r2SCAN+rVV10//rev-vdW-DF2 gives SiHF2(ads) → SiHF(ads) + F(ads) on the Rh(211) surface (remark: not checked against measurements; the slab's lower magnetic state isn't used) a ΔE_rxn (species adsorbed separately) of -0.31 eV. r2SCAN-D4//ωB97X-D3(BJ) predicts that the gas-phase dissociative ionization e⁻ + Mn(CO)5 → Mn(CO)4⁺ + CO + 2 e⁻ (remark: not checked against measurements; a ground state's spin is unsure) has a thermodynamic energy threshold E_thr at 0 K of 9.96 eV. r²SCAN gives an O atom (bonded to 1 In and 3 Zn; 3.36 Å from the defect) at an O vacancy (charge 0; the missing O was bonded to 1 In and 3 Zn; nearest metals Zn at 1.7 Å, Zn at 1.8 Å, In at 2.0 Å, Zn at 2.4 Å and In at 3.3 Å) in a-In-Zn-O (cation ratio In:Zn = 1:3) (remark: such values missed their lab check; a learned potential made the glass) a ¹⁷O quadrupolar coupling constant C_Q of -2.66 MHz and a η_Q of 0.45. r²SCAN gives a Zn atom (neighbours O at 1.93, 1.93 and 2.03 Å; H at 1.66 Å; nearest metal Zn at 2.92 Å; 1.66 Å from the defect) at an O vacancy holding two H (charge 0; as two H on metals; the missing O was bonded to 4 Zn; nearest metals Zn at 1.9 Å, Zn at 2.0 Å, Zn at 2.1 Å, Zn at 2.1 Å and Zn at 3.7 Å) in amorphous mixed oxide of indium, gallium and zinc in the atomic proportions 1:1:4 (remark: not checked against measurements; a learned potential made the glass; includes a lasting rearrangement of the glass; with the core hole its sign may differ) an initial-state ΔBE(Zn 1s) vs. the Zn mean in the defect-free film of 0.29 eV and a defect-induced initial-state shift in the Zn 1s binding energy of the same atom of 0.30 eV. ωB97M-V/SMD//B3LYP-D4 with no outer waters predicts that aqueous [Ti(C6H5O7)(OH)3]²⁻ (distorted octahedral, singlet, ligand bound by 1 alcohol O and 2 carboxyl O, protonated at carboxyl O; ligand, in any protonation state: citrate) has an IAO net charge q(Ti) of 1.45 e, an intrinsic atomic orbital charge on the citrate ligand of -2.13 e, an IAO group charge averaged over the hydroxide ligands of -0.44 e and a highest IAO charge on any H atom of 0.394 e. r2SCAN+rVV10 predicts that the etch step (*N)2(*NH)Si(OH) + HF(g) → (*N)2(*NH)SiF + H2O(g) (HF replacing OH, with a neighbouring group of the surface as the proton's relay) on β-Si3N4(0001) with surface group densities of 6.0 nm⁻² for OH and 6.0 nm⁻² for NH (lateral cell size: 1.50 nm²) (remark: this method missed its lab check on barriers; a higher saddle may lie on the way; the saddle covers only a later part of the step; the saddle covers only part of the step; the surface is metastable, as it has a lower form) has a reverse barrier from the adsorbed products of 2.09 eV. HISS + transition-state theory with r2SCAN prefactors predicts that H at an interstitial site in amorphous Ga-Zn oxide (Ga:Zn = 5:1 at. ratio) (averaged over sites) (remark: a learned potential made the glass; not checked against measurements) has a log₁₀ Γ (Γ in s⁻¹), minimum-barrier H hop between metal sites, charge -1, T = 100 °C of 1.9, a log₁₀ Γ (Γ in s⁻¹), minimum-barrier H hop between metal sites, charge -1, T = 250 °C of 5.1 and a log₁₀ Γ (Γ in s⁻¹), minimum-barrier H hop between metal sites, charge -1, T = 400 °C of 6.9. CCSD(T)//PBE0-D3(BJ) predicts that the gas-phase reaction SiMe2(NMe2)2 + HF → SiMe2F(NMe2) + HNMe2 (remark: not checked against measurements; the barrier from the reactants' complex may be much higher) has a ΔH‡ (298 K), one step, relative to separated reactants of 14.9 kJ mol⁻¹. ωB97M-V//ωB97X-D3(BJ) predicts that gaseous OsO2F⁻ (anion of: fluorodioxoosmium) has a spin multiplicity of the ground state of 1. PBEsol ΔSCF on r2SCAN+rVV10 geometries predicts that an S atom (in CH3O3S; bonded to 3 O and C) of the adsorbed product of the step OH* + MeSO3H → O3SMe* + H2O on hydroxylated monoclinic HfO2(-111), with 2.3 terminal OH and 2.3 bridging OH per nm² (coverage 0.76 per nm²) (remark: its lab check passed, but had no case like this; the product may have lower forms) has a S 2p3/2 binding energy (referenced to the vacuum level of the adsorbate-free surface, calibrated to one measured line) of 173.48 eV. ωB97M-V//PBE0-D3(BJ) predicts that the gas-phase reaction In(Me-amd) + H2O → In(OH) + HMe-amd (Me-amd: N,N'-dimethylacetamidinato) (remark: not checked against measurements; the saddle lies below the separated products; the reactants first form a complex; the barrier from the reactants' complex may be much higher) has a ΔH‡ (298 K), one step, relative to separated reactants of -24.0 kJ mol⁻¹, an apparent Gibbs free energy barrier of the single step at 298 K and 1 bar, relative to infinitely separated reactants of 25 kJ mol⁻¹, an apparent Gibbs free energy barrier of the single step at 500 K and 1 bar, relative to infinitely separated reactants of 57 kJ mol⁻¹ and an apparent Gibbs free energy barrier of the single step at 700 K and 1 bar, relative to infinitely separated reactants of 90 kJ mol⁻¹. RPBE predicts that supported Ru_3 on the bare CoSi2(111) surface terminated by the Si-Co-Si trilayer (lowest-energy geometry found, no chemical reaction with the support) (remark: the same calculation in r2SCAN+rVV10 missed its lab check; rests on an intact structure that is metastable against reacting with the surface; the flat form isn't level) has an average adatom–adatom binding energy per atom of the cluster, isolated-adatom reference (positive = attractive) of -0.43 eV, an energy per metal atom referenced to the bulk phase of the metal of 0.25 eV and an E_b = (E_slab + n E_atom − E_cluster/slab)/n of 5.73 eV. RPBE//rev-vdW-DF2 predicts that the reaction SiCl* + H* → HCl* + Si* on Ni/Si-terminated NiSi(111) (remark: not checked against measurements) has a ΔE_rxn (species adsorbed separately) of 1.50 eV. PBE0-D3(BJ)//ωB97X-D3(BJ) predicts that the gas-phase dissociative electron attachment e⁻ + Ga(OEt) → Ga⁻ + OEt (remark: not checked against measurements; an atom's spin-orbit lowering may be too small; a structure keeps a stray imaginary mode) has a thermodynamic energy threshold E_thr at 0 K of 3.54 eV. scalar-relativistic r2SCAN gives an isolated neutral Li–Ru atom pair (lowest state identified, spin-unrestricted SCF) (remark: spin-contaminated, so the true ground state's may differ) a N↑ − N↓ at 1.4 Å separation of 1. r²SCAN gives F on O's site next to interstitial H in rhombohedral LaAlO3 (R-3c) (in its lowest form at each charge) (remark: rough, as the host's stress is far from linear; not checked against measurements) a defect relaxation volume for q = 0 of 8.6 Å3, a slope of the defect formation energy versus biaxial strain in the (001) plane (tensile positive) for charge state 0 of -209 meV/%, a lowest slope of formation energy vs. tensile strain among defect orientations, uniaxial stress along [100], charge 0 of -233 meV/% and a highest slope of formation energy vs. tensile strain among defect orientations, uniaxial stress along [100], charge 0 of 64 meV/%. ωB97M-V/C-PCM//B3LYP-D4 gives the aqueous cleavage of the As-O bond of As(OH)2-OAs(OH)2 (a cluster model of the native oxide of a III-V compound of As) by H3PO4 (3 further explicit waters, etchant at 1 mol/L, direct path with no adduct) (remark: this method missed its lab check) a complexation free energy at 25 °C (reactant complex minus separated reactants) of 57.7 kJ mol⁻¹, a Gibbs energy of the transition state relative to the separated reactants (As-O forms and As-O breaks, 25 °C) of 60.9 kJ/mol and a Gibbs free energy change from the separated reactants to the product complex at 25 °C of 21.7 kJ mol⁻¹. r²SCAN predicts that a Ga atom (bonded to 4 O; 3.98 Å from the defect) at interstitial H (charge -1; as H on metal; nearest metals Ga at 1.5 Å, Zn at 2.5 Å, In at 2.5 Å, Ga at 3.0 Å and Zn at 3.4 Å) in amorphous mixed oxide of indium, gallium and zinc in the atomic proportions 1:3:2 (remark: such values missed their lab check; a learned potential made the glass; usually not the lowest form at this charge) has a ⁷¹Ga quadrupole coupling C_Q (eQV_zz/h) of -15.3 MHz and a η_Q of 0.28. r²SCAN predicts that cubic perovskite BaNbO3 (Pm-3m) (r2SCAN structure) has a specific Sharvin conductance, (001) plane of 0.437 ×10¹⁵ S/m², a specific Sharvin conductance, (110) plane of 0.500 ×10¹⁵ S/m² and a specific Sharvin conductance, (111) plane of 0.513 ×10¹⁵ S/m². transition-state theory on rev-vdW-DF2//r2SCAN+rVV10 predicts that tricarbonyl(cycloheptatriene)molybdenum adsorbed on a full inhibitor layer of (dimethylamino)trimethylsilane (bound by SiMe3(NMe2) → SiC5H14N* + ½ H2; 2.0 per nm²), less one molecule per cell, on bare W(110) (1.48 nm² cell) (remark: not checked against measurements; the adsorbed molecule has taken so much charge that it has all but reacted; with estimated vibrations) has an activation energy for molecular desorption from the Arrhenius equation at 250 °C of 5.49 eV, a 150 °C rate constant for desorption as the intact molecule, as log10(k/s⁻¹) of -43.8, a 250 °C rate constant for desorption as the intact molecule, as log10(k/s⁻¹) of -31.2 and a 350 °C rate constant for desorption as the intact molecule, as log10(k/s⁻¹) of -22.8. harmonic transition-state theory on optB88-vdW//rev-vdW-DF2 predicts that OSiO(a) → SiO(a) + O(a) on the Si-terminated (111) face of TiSi2, Strukturbericht C54 (remark: the same calculation in rev-vdW-DF2 missed its lab check on barriers; the surface itself rearranges) has a log10 of the forward rate coefficient in s⁻¹ at 200 °C of 8.0, a log10 of the forward rate coefficient in s⁻¹ at 300 °C of 8.8 and a log10 of the forward rate coefficient in s⁻¹ at 400 °C of 9.4. ωB97X-D3(BJ) predicts that gaseous Ni(vtms)(CO)2⁺ (doublet, cation of: dicarbonyl(vinyltrimethylsilane)nickel) has a shortest central atom–ligand distance d(Ni–C) of 1.965 Å, a longest Ni–C distance from the central atom to a ligand of 2.217 Å, a θ(C–Ni–C) of 116 deg, a smallest C-Ni-vtms angle of 119 degrees and a largest C-Ni-vtms angle of 123 degrees. optB88-vdW//rev-vdW-DF2 predicts that HN(CH3)2* dissociation to N(CH3)2* + H* on the TiN(100) surface exposing both N and Ti (remark: the same calculation in rev-vdW-DF2 missed its lab check) has an E_TS − E_IS, with the adsorbed reactant as initial state of 1.15 eV and an apparent activation energy relative to the gas-phase reactant of 0.02 eV. ωB97M-V/SMD//B3LYP-D4 gives the aqueous reaction HF + Ge(SiH3)3(OSiH3) → GeF(SiH3)2(OSiH3) + SiH4 (undissociated molecules at 1 mol/L in pure water, no explicit solvent) (remark: checked against only a few measurements; the continuum hydrates HF too weakly) a free-energy change ΔG from reactants to products at 25 °C of -55.4 kJ mol⁻¹ and an electronic reaction energy ΔE of -45.2 kJ mol⁻¹. r2SCAN+rVV10 gives the reaction Si-N + NH3 → Si-NH2 + H-N of one molecule with one Si-N bond in a-SiCN:H (39 at.% H, Si36N22C28H54) (single bond of length 1.77 Å chosen for a low saddle-point energy, nearest neighbours 3 N and 1 C for the attacked Si and 3 Si for the leaving N, angles to the bond at the latter 118° and 122°) (remark: not checked against measurements; the glass is a bond-switching model) an energy of the molecular precursor state relative to the gas-phase molecule plus the empty glass of -0.39 eV. LAK on r2SCAN geometries gives a Zn atom (bonded to 4 O; 3.91 Å from the defect) at an O vacancy holding one H (charge -1; as H on metal; the missing O was bonded to 1 In, 1 Ga and 2 Zn; nearest metals Zn at 1.8 Å, In at 2.0 Å, Ga at 2.2 Å, Zn at 2.3 Å and In at 3.4 Å) in amorphous InGaZnO4 (cooled at 270 K/ps) (remark: such values missed their lab check; a learned potential made the glass; it may ionize in a larger cell; metals trap two of the electrons, and in HSE06 such forms are almost never as stable as charge +1; includes a lasting rearrangement of the glass) a ⁶⁷Zn quadrupole coupling constant (C_Q) of 15.1 MHz. ωB97M-V//ωB97X-D3(BJ) gives gas-phase fragmentation of the ScBr2(NH2)⁻ anion to ScBr(NH2)⁻ and atomic bromine (remark: not checked against measurements) a D(0 K) of 4.83 eV. PW6B95-D3(BJ)//ωB97X-D3(BJ) predicts that the reactant complex of the gas-phase reaction MoO2Br2 + SiF(OSiH3)3 → MoO(OSi(OSiH3)3)Br2F (singlet; second reactant: a molecular model of a fluoride; surface modeled: silica) (remark: not checked against measurements) has a relative enthalpy ΔH at 298 K (isolated reactants taken as zero) of -32.9 kJ mol⁻¹. r²SCAN gives Pca21-phase ZrO2 doped with 3.12% Al and 3.12% Y (cation-site basis) and containing 1.56% compensating O vacancies (O-site basis) (cell relaxed to zero stress, single Zr30AlYO63 SQS, all units switched together through Pbcm, oxygen penetrating the cation planes) (remark: not checked against measurements) a polarization switching barrier of 130.5 meV per formula unit, an E_reversed − E_initial (dopants fixed in place) of -0.1 meV per formula unit and a c-axis spontaneous polarization, half the polarization change on switching of 71.5 μC cm⁻². HSE06-D3//r2SCAN+rVV10 gives pyridine adsorbed on hydroxylated α-Al2O3(0001), with 15.3 bridging OH per nm² (molecular adsorbate, areal density 0.73 nm⁻²) (remark: not checked against measurements) an electronic adsorption energy ΔE_ads, exothermic negative of -0.70 eV. RPBE-D3//r2SCAN+rVV10 gives Ta(NtBu)(NEt2)3 adsorbed on Si(100)-(2×1), with one OH and one H on each dimer, and every OH on the same side of the row (molecular adsorbate, areal density 0.42 nm⁻²) (remark: not checked against measurements; at best metastable, as a reacted form is lower in r2SCAN+rVV10) an electronic adsorption energy ΔE_ads, exothermic negative of -0.96 eV. r2SCAN + T-matrix and Boltzmann transport gives the P_Ge defect in rutile GeO2 (defect charge +1, conc. 1E20 cm-3, w/o free-carrier scattering, directional avg.) (remark: this method missed its lab check on dopants that give free carriers; the defect's scattering is probably a little low) a κ_ph at 300 K for a 20 nm phonon-boundary scattering length of 13.8 W/m·K, a κ_ph at 300 K for a 100 nm phonon-boundary scattering length of 24.6 W/m·K and a κ_ph at 300 K for a 1000 nm phonon-boundary scattering length of 37.9 W/m·K.